We ran PBE on cubic perovskite CsCdF3 (No. 221) ((111)-plane biaxial strain: +3%) (remark: without LO-TO splitting) and found that its top optical phonon is 307 cm⁻¹. We ran MACE-MPA-0 (machine-learned potential) on WHfCSi (R3m) (remark: without LO-TO splitting) and found that its top optical phonon is 486 cm⁻¹.